DFT results

At the HSE06 on r2SCAN geometries level, BAs:Sn (F-43m, [Sn] = 2.3×10²¹ cm⁻³, 6.25% of the B sublattice) (periodic dopants in charge state q = 0, undoped lattice parameters from r2SCAN, w/o SOC) (remark: not checked against measurements) shows a VBM shift upon doping, with host-core alignment of 0.023 eV, a valence-band-edge spectral weight after doping of 92 %, a Sn character of the VBM of 6.4 %, a host-core-aligned shift of the conduction band minimum (CBM) with doping of -0.254 eV, an unfolded weight at the conduction band edge Ec of 93 % and a Sn-projected weight of the conduction-band edge of 10 %.
At the DFT-r2SCAN level, Ge-site-doped SiGe (F-43m) with 7.3×10²⁰ O atoms per cm³ (3.12% of that sublattice) (ordered alloy, periodic array of neutral dopants, at the undoped r2SCAN lattice, site symmetry mm2, no spin-orbit coupling) (remark: not checked against measurements) shows a VBM shift upon doping, with host-core alignment of -0.115 eV, a valence-band-edge spectral weight after doping of 76 %, an O character of the VBM of 0.9 %, a host-core-aligned shift of the conduction band minimum (CBM) with doping of -0.018 eV, an unfolded weight at the conduction band edge Ec of 79 % and an O-projected weight of the conduction-band edge of 2.6 %.
According to DFT-r2SCAN, InGaZnO4 (R3m) with [Hf_In] = 4.9×10²⁰ cm⁻³ (4% of all In sites) (Ga, Zn in separate layers, ordered array of neutral dopants, undoped-host r2SCAN cell, site point group 3m, SOC off) (remark: not checked against measurements; another form is close in energy, and other methods may prefer it) has a VBM shift upon doping, with host-core alignment of 0.000 eV, a valence-band-edge spectral weight after doping of 99 %, a Hf character of the VBM of 0.0 %, a host-core-aligned shift of the conduction band minimum (CBM) with doping of 0.015 eV, an unfolded weight at the conduction band edge Ec of 100 % and a Hf-projected weight of the conduction-band edge of 0.4 %.
At the TASK on r2SCAN+rVV10 geometries level, 2H-WS2 (P63/mmc) with Cl on 6.25% of the S sites (2.3×10²¹ cm⁻³) (bulk layered crystal, periodic array of neutral dopants, at the undoped r2SCAN+rVV10 lattice, site symmetry 3m, no spin-orbit coupling) (remark: not checked against measurements; another form is close in energy, and other methods may prefer it; its carriers are neither clearly free nor bound) shows a VBM shift upon doping, with host-core alignment of -0.071 eV, a valence-band-edge spectral weight after doping of 98 % and a Cl character of the VBM of 0.5 %.
According to TASK on r2SCAN geometries, P-site-doped AlP (F-43m) with 7.6×10²⁰ C atoms per cm³ (3.12% of that sublattice) (periodic dopants in charge state q = 0, undoped lattice parameters from r2SCAN, w/o SOC) (remark: not checked against measurements) has a VBM shift upon doping, with host-core alignment of 0.086 eV, a valence-band-edge spectral weight after doping of 99 %, a C character of the VBM of 2.4 %, a host-core-aligned shift of the conduction band minimum (CBM) with doping of 0.072 eV, an unfolded weight at the conduction band edge Ec of 99 % and a C-projected weight of the conduction-band edge of 0.7 %.
At the HSE06 on r2SCAN geometries level, β-Ga2O3 (space group C2/m) doped with 1.6×10²¹ cm⁻³ Ta (4.17% substitution on the Ga sublattice) (charge-neutral periodic doping, site bonded to 6 oxygen atoms, cell fixed to the undoped r2SCAN lattice, dopant site symmetry m, no spin-orbit interaction) (remark: not checked against measurements) shows a VBM shift upon doping, with host-core alignment of -0.076 eV, a valence-band-edge spectral weight after doping of 94 %, a Ta character of the VBM of 0.0 %, a host-core-aligned shift of the conduction band minimum (CBM) with doping of -0.099 eV, an unfolded weight at the conduction band edge Ec of 90 % and a Ta-projected weight of the conduction-band edge of 4.3 %.
At the TASK on r2SCAN geometries level, Ge-site-doped SiGe (F-43m) with 7.3×10²⁰ Zn atoms per cm³ (3.12% of that sublattice) (ordered alloy supercell, periodic charge-neutral doping, pristine r2SCAN lattice constants, SOC not included) (remark: not checked against measurements) shows a VBM shift upon doping, with host-core alignment of 0.278 eV, a valence-band-edge spectral weight after doping of 86 %, a Zn character of the VBM of 6.9 %, a host-core-aligned shift of the conduction band minimum (CBM) with doping of 0.093 eV, an unfolded weight at the conduction band edge Ec of 98 % and a Zn-projected weight of the conduction-band edge of 0.8 %.
According to LAK on r2SCAN+rVV10 geometries, 2H-MoSe2:Te (P63/mmc, [Te] = 6.7×10²⁰ cm⁻³, 2.08% of Se sites) (bulk layered compound, periodic impurities in the neutral charge state, lattice vectors from r2SCAN+rVV10 before doping, SOC off) (remark: not checked against measurements) has a VBM shift upon doping, with host-core alignment of 0.003 eV, a valence-band-edge spectral weight after doping of 100 %, a Te character of the VBM of 0.6 %, a host-core-aligned shift of the conduction band minimum (CBM) with doping of -0.013 eV, an unfolded weight at the conduction band edge Ec of 96 % and a Te-projected weight of the conduction-band edge of 1.0 %.
According to TASK on r2SCAN geometries, InAlP2:Cd (P-4m2, [Cd] = 6.8×10²⁰ cm⁻³, 6.25% of Al sites) (ordered alloy supercell, periodic charge-neutral doping, pristine r2SCAN lattice constants, SOC not included) (remark: not checked against measurements) has a VBM shift upon doping, with host-core alignment of 0.081 eV, a valence-band-edge spectral weight after doping of 94 %, a Cd character of the VBM of 2.1 %, a host-core-aligned shift of the conduction band minimum (CBM) with doping of 0.061 eV, an unfolded weight at the conduction band edge Ec of 97 % and a Cd-projected weight of the conduction-band edge of 0.9 %.
At the r2SCAN on r2SCAN+rVV10 geometries level, γ-InSe (R3m) with 6.25 % of the Se atoms substituted by Br, i.e. 1.1×10²¹ Br per cm³ (bulk layered crystal, periodic array of neutral dopants, site bound to 3 In within the top half of its layer (z axis), at the pristine r2SCAN+rVV10 lattice, dopant on a 3m site, spin-orbit coupling not included) (remark: not checked against measurements; another form is close in energy, and other methods may prefer it; its carriers are neither clearly free nor bound) shows a VBM shift upon doping, with host-core alignment of -0.108 eV, a valence-band-edge spectral weight after doping of 96 %, a Br character of the VBM of 1.9 % and an energy of the minority-spin valence band edge relative to the majority-spin edge of 0.021 eV.
According to LAK on r2SCAN geometries, InGaZnO4 (R3m) with La on 11.1% of the Ga sites (1.4×10²¹ cm⁻³) (crystal with Ga and Zn in separate layers, periodic array of neutral dopants, at the undoped r2SCAN lattice, no spin-orbit coupling) (remark: not checked against measurements) has a VBM shift upon doping, with host-core alignment of 0.024 eV, a valence-band-edge spectral weight after doping of 93 %, a La character of the VBM of 0.1 %, a host-core-aligned shift of the conduction band minimum (CBM) with doping of 0.158 eV, an unfolded weight at the conduction band edge Ec of 89 % and a La-projected weight of the conduction-band edge of 1.1 %.
At the TASK on r2SCAN geometries level, ZnSe:P (F-43m, [P] = 1.4×10²¹ cm⁻³, 6.25% of the Se sublattice) (periodic dopants in charge state q = 0, undoped lattice parameters from r2SCAN, w/o SOC) (remark: not checked against measurements) shows a VBM shift upon doping, with host-core alignment of 0.216 eV, a valence-band-edge spectral weight after doping of 89 %, a P character of the VBM of 12 %, a host-core-aligned shift of the conduction band minimum (CBM) with doping of 0.162 eV, an unfolded weight at the conduction band edge Ec of 99 % and a P-projected weight of the conduction-band edge of 3.0 %.
At the LAK on r2SCAN+rVV10 geometries level, 2H-MoS2:P (P63/mmc, [P] = 5.8×10²⁰ cm⁻³, 1.56% of S sites) (bulk layered compound, periodic impurities in the neutral charge state, lattice vectors from r2SCAN+rVV10 before doping, SOC off) (remark: not checked against measurements) shows a VBM shift upon doping, with host-core alignment of 0.073 eV, a valence-band-edge spectral weight after doping of 96 %, a P character of the VBM of 2.4 %, a host-core-aligned shift of the conduction band minimum (CBM) with doping of 0.020 eV, an unfolded weight at the conduction band edge Ec of 98 % and a P-projected weight of the conduction-band edge of 0.2 %.
At the LAK on r2SCAN geometries level, orthorhombic MgZnO2 (Pmc2₁) doped with Hf at 3.12% of the Mg sites, i.e. 6.6×10²⁰ Hf per cm³ (ordered alloy supercell, periodic charge-neutral doping, pristine r2SCAN lattice constants, SOC not included) (remark: not checked against measurements) shows a VBM shift upon doping, with host-core alignment of -0.010 eV, a valence-band-edge spectral weight after doping of 90 %, a Hf character of the VBM of 0.0 %, a host-core-aligned shift of the conduction band minimum (CBM) with doping of -0.081 eV, an unfolded weight at the conduction band edge Ec of 99 % and a Hf-projected weight of the conduction-band edge of 1.4 %.
At the LAK on r2SCAN geometries level, GaP (F-43m) with Be on 3.12% of the Ga sites (7.7×10²⁰ cm⁻³) (periodic array of neutral dopants, at the undoped r2SCAN lattice, no spin-orbit coupling) (remark: not checked against measurements) shows a VBM shift upon doping, with host-core alignment of 0.059 eV, a valence-band-edge spectral weight after doping of 99 %, a Be character of the VBM of 0.7 %, a host-core-aligned shift of the conduction band minimum (CBM) with doping of 0.058 eV, an unfolded weight at the conduction band edge Ec of 99 % and a Be-projected weight of the conduction-band edge of 0.5 %.
At the DFT-r2SCAN level, SnO2 (P42/mnm) with Se on 1.04% of the O sites (5.7×10²⁰ cm⁻³) (periodic array of neutral dopants, at the undoped r2SCAN lattice, site symmetry m, no spin-orbit coupling) (remark: not checked against measurements; another form is close in energy, and other methods may prefer it) shows a VBM shift upon doping, with host-core alignment of -0.038 eV, a valence-band-edge spectral weight after doping of 91 %, a Se character of the VBM of 0.8 %, a host-core-aligned shift of the conduction band minimum (CBM) with doping of 0.061 eV, an unfolded weight at the conduction band edge Ec of 98 % and a Se-projected weight of the conduction-band edge of 1.2 %.
According to HSE06 on r2SCAN geometries, cubic SrTiO3 (Pm-3m) with F/(F+O) = 4.17% (2.1×10²¹ cm⁻³) (periodic dopants in charge state q = 0, undoped lattice parameters from r2SCAN, w/o SOC) (remark: not checked against measurements; forms that distort the whole host were lower) has a VBM shift upon doping, with host-core alignment of -0.085 eV, a valence-band-edge spectral weight after doping of 84 %, a F character of the VBM of 0.1 %, a host-core-aligned shift of the conduction band minimum (CBM) with doping of 0.072 eV, an unfolded weight at the conduction band edge Ec of 95 % and a F-projected weight of the conduction-band edge of 0.0 %.
According to HSE06 on r2SCAN geometries, ZnO (hexagonal, P63mc) with 6.25% Mo occupancy on the Zn site (2.6×10²¹ cm⁻³) (neutral dopant superlattice, lattice fixed at the undoped r2SCAN value, Cs site, without SOC) (remark: not checked against measurements; another form is close in energy, and other methods may prefer it) has a VBM shift upon doping, with host-core alignment of -0.052 eV, a valence-band-edge spectral weight after doping of 68 % and a Mo character of the VBM of 0.3 %.
At the LAK on r2SCAN geometries level, AlSb (F-43m) with S on 1.56% of the Sb sites (2.7×10²⁰ cm⁻³) (periodic array of neutral dopants, at the undoped r2SCAN+rVV10 lattice, no spin-orbit coupling) (remark: not checked against measurements; its carriers are neither clearly free nor bound) shows a VBM shift upon doping, with host-core alignment of -0.023 eV, a valence-band-edge spectral weight after doping of 97 % and a S character of the VBM of 0.2 %.
According to TASK on r2SCAN geometries, ZnO (hexagonal, P63mc) with 2.78% V occupancy on the Zn site (1.2×10²¹ cm⁻³) (periodic dopants in charge state q = 0, undoped lattice parameters from r2SCAN, w/o SOC) (remark: not checked against measurements) has a VBM shift upon doping, with host-core alignment of -0.031 eV, a valence-band-edge spectral weight after doping of 86 %, a V character of the VBM of 0.2 %, an energy of the minority-spin valence band edge relative to the majority-spin edge of 0.003 eV, a host-core-aligned shift of the conduction band minimum (CBM) with doping of -0.026 eV and an unfolded weight at the conduction band edge Ec of 99 %.
According to LAK on r2SCAN geometries, Ge-doped InN (P63mc, 1.39% of In sites substituted, 4.5×10²⁰ cm⁻³) (periodic dopants in charge state q = 0, undoped lattice parameters from r2SCAN, w/o SOC) (remark: not checked against measurements) has a VBM shift upon doping, with host-core alignment of -0.021 eV, a valence-band-edge spectral weight after doping of 97 %, a Ge character of the VBM of 0.1 %, a host-core-aligned shift of the conduction band minimum (CBM) with doping of -0.039 eV, an unfolded weight at the conduction band edge Ec of 99 % and a Ge-projected weight of the conduction-band edge of 0.7 %.
According to TASK on r2SCAN+rVV10 geometries, 2H-MoS2:I (P63/mmc, [I] = 3.7×10²⁰ cm⁻³, 1% of S sites) (bulk layered compound, periodic impurities in the neutral charge state, lattice vectors from r2SCAN+rVV10 before doping, SOC off) (remark: not checked against measurements; its carriers are neither clearly free nor bound) has a VBM shift upon doping, with host-core alignment of -0.006 eV, a valence-band-edge spectral weight after doping of 99 %, an I character of the VBM of 0.1 % and an energy of the minority-spin valence band edge relative to the majority-spin edge of 0.016 eV.
According to TASK on r2SCAN geometries, InAlP2:Be (P-4m2, [Be] = 3.4×10²⁰ cm⁻³, 3.12% of Al sites) (ordered alloy supercell, periodic charge-neutral doping, pristine r2SCAN lattice constants, SOC not included) (remark: not checked against measurements) has a VBM shift upon doping, with host-core alignment of 0.054 eV, a valence-band-edge spectral weight after doping of 97 %, a Be character of the VBM of 0.3 %, a host-core-aligned shift of the conduction band minimum (CBM) with doping of 0.036 eV, an unfolded weight at the conduction band edge Ec of 100 % and a Be-projected weight of the conduction-band edge of 0.2 %.
At the DFT-r2SCAN level, cubic BN (F-43m) with Sn/(Sn+B) = 1.56% (1.3×10²¹ cm⁻³) (periodic dopants in charge state q = 0, undoped lattice parameters from r2SCAN, w/o SOC) (remark: not checked against measurements) shows a VBM shift upon doping, with host-core alignment of -0.019 eV, a valence-band-edge spectral weight after doping of 96 %, a Sn character of the VBM of 1.0 %, a host-core-aligned shift of the conduction band minimum (CBM) with doping of -0.109 eV, an unfolded weight at the conduction band edge Ec of 98 % and a Sn-projected weight of the conduction-band edge of 7.7 %.
At the LAK on r2SCAN geometries level, In2O3 (Ia-3) with Sb on 1.56% of the In sites (4.8×10²⁰ cm⁻³) (periodic array of neutral dopants, site beside 6 O, at the undoped r2SCAN lattice, no spin-orbit coupling) (remark: not checked against measurements) shows a VBM shift upon doping, with host-core alignment of -0.017 eV, a valence-band-edge spectral weight after doping of 92 %, a Sb character of the VBM of 0.0 %, a host-core-aligned shift of the conduction band minimum (CBM) with doping of -0.109 eV, an unfolded weight at the conduction band edge Ec of 97 % and a Sb-projected weight of the conduction-band edge of 2.7 %.
According to DFT-r2SCAN, α-phase Ga2O3 (space group R-3c) with 6.25% of the Ga atoms replaced by Hf (2.6×10²¹ cm⁻³) (periodic dopants in charge state q = 0, undoped lattice parameters from r2SCAN, w/o SOC) (remark: not checked against measurements) has a VBM shift upon doping, with host-core alignment of -0.132 eV, a valence-band-edge spectral weight after doping of 93 %, a Hf character of the VBM of 0.3 %, a host-core-aligned shift of the conduction band minimum (CBM) with doping of 0.102 eV, an unfolded weight at the conduction band edge Ec of 96 % and a Hf-projected weight of the conduction-band edge of 1.3 %.
According to DFT-r2SCAN, Hf-substituted rutile GeO2 (P42/mnm) ([Hf] = 7.5×10²⁰ cm⁻³, 2.08% of Ge sites) (periodic dopants in charge state q = 0, undoped lattice parameters from r2SCAN, w/o SOC) (remark: not checked against measurements) has a VBM shift upon doping, with host-core alignment of -0.005 eV, a valence-band-edge spectral weight after doping of 99 %, a Hf character of the VBM of 0.0 %, a host-core-aligned shift of the conduction band minimum (CBM) with doping of 0.104 eV, an unfolded weight at the conduction band edge Ec of 97 % and a Hf-projected weight of the conduction-band edge of 0.3 %.
According to DFT-r2SCAN, GaAs (F-43m) with Zr on 1.56% of the Ga sites (3.4×10²⁰ cm⁻³) (periodic array of neutral dopants, at the undoped r2SCAN lattice, no spin-orbit coupling) (remark: not checked against measurements; dopant states pin the Fermi level, so the carrier count is an estimate) has a VBM shift upon doping, with host-core alignment of -0.049 eV, a valence-band-edge spectral weight after doping of 96 %, a Zr character of the VBM of 1.2 %, an energy of the minority-spin valence band edge relative to the majority-spin edge of 0.004 eV, a host-core-aligned shift of the conduction band minimum (CBM) with doping of 0.023 eV and an unfolded weight at the conduction band edge Ec of 96 %.
At the DFT-r2SCAN level, Sb-site-doped InSb (F-43m) with 4.5×10²⁰ Se atoms per cm³ (3.12% of that sublattice) (regular array of uncharged dopant atoms, r2SCAN+rVV10-optimized cell of the undoped host, spin-orbit effects omitted) (remark: not checked against measurements; the doped cell's gap is inverted) shows a VBM shift upon doping, with host-core alignment of -0.067 eV, a valence-band-edge spectral weight after doping of 97 %, a Se character of the VBM of 1.1 %, a host-core-aligned shift of the conduction band minimum (CBM) with doping of -0.173 eV, an unfolded weight at the conduction band edge Ec of 90 % and a Se-projected weight of the conduction-band edge of 1.8 %.
According to LAK on r2SCAN geometries, Sb-doped GaN (P63mc, 1.39% of N sites substituted, 6.1×10²⁰ cm⁻³) (periodic dopants in charge state q = 0, undoped lattice parameters from r2SCAN, w/o SOC) (remark: not checked against measurements) has a VBM shift upon doping, with host-core alignment of -0.101 eV, a valence-band-edge spectral weight after doping of 83 %, a Sb character of the VBM of 1.5 %, a host-core-aligned shift of the conduction band minimum (CBM) with doping of 0.027 eV, an unfolded weight at the conduction band edge Ec of 96 % and a Sb-projected weight of the conduction-band edge of 0.5 %.
At the HSE06 on r2SCAN geometries level, InAlP2 (P-4m2) containing 1.4×10²¹ Be atoms/cm³ in place of 12.5% of the Al atoms (ordered alloy supercell, periodic charge-neutral doping, pristine r2SCAN lattice constants, SOC not included) (remark: not checked against measurements) shows a VBM shift upon doping, with host-core alignment of 0.175 eV, a valence-band-edge spectral weight after doping of 99 %, a Be character of the VBM of 0.9 %, a host-core-aligned shift of the conduction band minimum (CBM) with doping of 0.120 eV, an unfolded weight at the conduction band edge Ec of 100 % and a Be-projected weight of the conduction-band edge of 1.4 %.
At the HSE06 on r2SCAN geometries level, InSb (F-43m) with Si on 6.25% of the Sb sites (9.0×10²⁰ cm⁻³) (periodic array of neutral dopants, at the undoped r2SCAN+rVV10 lattice, no spin-orbit coupling) (remark: not checked against measurements) shows a VBM shift upon doping, with host-core alignment of 0.101 eV, a valence-band-edge spectral weight after doping of 99 %, a Si character of the VBM of 2.9 %, a host-core-aligned shift of the conduction band minimum (CBM) with doping of 0.073 eV, an unfolded weight at the conduction band edge Ec of 100 % and a Si-projected weight of the conduction-band edge of 2.7 %.